DFT results

compound	system	theory	remark	⁶⁷Zn NQCC (C_Q) [MHz]
a-InGaZnO4 model prepared by cooling at 3 K/ps	Zn atom (bonded to 4 O; 3.58 Å from the defect) at an O vacancy holding two H (charge +2; as one H on metal and a hydroxyl; the missing O was bonded to 2 In and 1 Ga; nearest metals Ga at 1.9 Å, In at 2.0 Å, In at 2.3 Å, Ga at 3.3 Å and Zn at 3.6 Å)	LAK on r²SCAN geometries	such values missed their lab check; a learned potential made the glass	31.2